## tetragonal ZnSr4S5 [I4/mmm]
WC results
volume: 25.0 Å³ per atom

## tetragonal Pd2ZrMg [I4/mmm]
BEEF-vdW results
volume: 17.9 Å³ per atom